Task: estimate the r2SCAN result for Os2YK3O9 (P-3m1).
Answer: mean Bader charge (K) 0.85 e, mean Bader charge (Y) 2.22 e, mean Bader charge (Os) 2.56 e and mean Bader charge (O) -1.10 e

Q: What does r2SCAN+rVV10 give for LuCa3Sb3 (Cc)?
A: The mean Bader charge (Ca) is 1.38 e, the mean Bader charge (Lu) is 1.65 e and the mean Bader charge (Sb) is -1.93 e.